WTe2 [No. 62] was studied in r2SCAN+rVV10, where its volume per atom equals 26.4 Å³ per atom.
Within HSE06, Y2CoMnO6 [No. 8] is found to have a magnetization M of 0.00 μB per atom.
Within DD-RSH-CAM with spin-orbit coupling, MgWN2 [P63/mmc] is found to have an offset of the lowest direct gap above the band gap calculated with DD-RSH-CAM of 0.60 eV.
Within r2SCAN+rVV10, the PaOI3 (010) surface [No. 63] is found to have a specific surface energy of 0.11 J m⁻².